DFT results

BiIn3Se6 (P21/m), (010) surface, 4.1 Å film by PBEsol -> surface energy per unit area 0.25 J/m²